DFT results

densified amorphous SiO2, one H2O molecule, at one cell's lowest site, centred 2.74 Å from the nearest atom of the undisturbed glass, closest contact H to O 2.10 Å, at rest; r2SCAN+rVV10 (remark: the glass is a bond-switching model); harmonic vibrational frequency of the guest's 7th highest mode with the glass atoms frozen 170 cm^-1; harmonic vibrational frequency of the guest's 8th highest mode with the glass atoms frozen 130 cm^-1; harmonic vibrational frequency of the guest's 9th highest mode with the glass atoms frozen 100 cm^-1
B- and P-doped silica glass with B:P:Si = 3:2:14 (simulated as Si28B6P4O75), one H2O molecule, at one cell's bottleneck, in a ring of 6 Si, 3 B, 1 P and 10 O atoms, centred 1.98 Å from the nearest atom of the undisturbed glass, closest contact H to O 1.77 Å, at the transition state; r2SCAN+rVV10 (remark: the glass is a bond-switching model); highest harmonic normal-mode frequency of the gas species with the glass network fixed 3790 cm^-1; 2nd highest harmonic frequency from the guest-only partial Hessian 3700 cm^-1; rigid-host harmonic frequency ω of guest mode 3 (in descending order of frequency) 1630 cm^-1; harmonic vibrational frequency of the guest's 4th highest mode with the glass atoms frozen 550 cm^-1; harmonic vibrational frequency of the guest's 5th highest mode with the glass atoms frozen 500 cm^-1; harmonic vibrational frequency of the guest's 6th highest mode with the glass atoms frozen 380 cm^-1
H-free a-SiO_xC_y with 9 at.% C (cell composition Si42C10O64), one CO2 molecule, at one cell's bottleneck, in a ring of 9 Si and 9 O atoms, centred 2.43 Å from the nearest atom of the undisturbed glass, closest contact C to O 2.52 Å, at the transition state; r2SCAN+rVV10 (remark: the glass is a bond-switching model; for the intact gas, which may also react with the glass); highest harmonic normal-mode frequency of the gas species with the glass network fixed 2420 cm^-1; 2nd highest harmonic frequency from the guest-only partial Hessian 1360 cm^-1; rigid-host harmonic frequency ω of guest mode 3 (in descending order of frequency) 640 cm^-1; harmonic vibrational frequency of the guest's 4th highest mode with the glass atoms frozen 620 cm^-1; harmonic vibrational frequency of the guest's 5th highest mode with the glass atoms frozen 230 cm^-1; harmonic vibrational frequency of the guest's 6th highest mode with the glass atoms frozen 160 cm^-1
organosilicate glass (SiCOH) in porous form (methyl:Si = 2:3, cell formula Si27C18O45H54), one triplet O2 molecule, at one cell's lowest site, centred 2.6 Å from the nearest atom of the undisturbed glass, closest contact O to H 2.58 Å, at rest; r2SCAN+rVV10 (remark: the glass is a bond-switching model; the search can miss sites where the gas takes an electron or reacts); highest harmonic normal-mode frequency of the gas species with the glass network fixed 1630 cm^-1; 2nd highest harmonic frequency from the guest-only partial Hessian 90 cm^-1; rigid-host harmonic frequency ω of guest mode 3 (in descending order of frequency) 70 cm^-1; harmonic vibrational frequency of the guest's 4th highest mode with the glass atoms frozen 50 cm^-1; harmonic vibrational frequency of the guest's 5th highest mode with the glass atoms frozen 50 cm^-1
amorphous phase of Si4O5N2, one N2 molecule, at one cell's lowest site, centred 2.74 Å from the nearest atom of the undisturbed glass, closest contact N to O 2.71 Å, at rest; r2SCAN+rVV10 (remark: a learned potential made the glass); highest harmonic normal-mode frequency of the gas species with the glass network fixed 2500 cm^-1; 2nd highest harmonic frequency from the guest-only partial Hessian 210 cm^-1; rigid-host harmonic frequency ω of guest mode 3 (in descending order of frequency) 200 cm^-1; harmonic vibrational frequency of the guest's 4th highest mode with the glass atoms frozen 110 cm^-1; harmonic vibrational frequency of the guest's 5th highest mode with the glass atoms frozen 110 cm^-1; harmonic vibrational frequency of the guest's 6th highest mode with the glass atoms frozen 30 cm^-1
Si30C10O55H30 supercell representing OSG (SiCOH) with 1 terminal methyl per 3 Si, one Ne atom, at one cell's bottleneck, centred 2.1 Å from the nearest atom of the undisturbed glass, closest contact Ne to H 2.25 Å, at the transition state; r2SCAN+rVV10 (remark: the glass is a bond-switching model); highest harmonic normal-mode frequency of the gas species with the glass network fixed 200 cm^-1; 2nd highest harmonic frequency from the guest-only partial Hessian 120 cm^-1
CH2-bridged OSG (SiCOH) with CH2 at 25% of the bridging sites (modeled as Si32C16O48H32), one He atom, at one cell's lowest site, centred 2.79 Å from the nearest atom of the undisturbed glass, closest contact He to H 2.80 Å, at rest; r2SCAN+rVV10 (remark: the glass is a bond-switching model); highest harmonic normal-mode frequency of the gas species with the glass network fixed 90 cm^-1; 2nd highest harmonic frequency from the guest-only partial Hessian 60 cm^-1